Ta3CoPd2Ge3 [#38] was studied in WC, where its N(E) within ~0.2 eV of EF equals 0.736 states/eV per atom.
Nb5Se4 [#87] (+1.5% strain applied along the [100] axis) was studied in GFN1-xTB (tight binding), where its N(E) within ~0.2 eV of EF equals 1.509 states/eV per atom.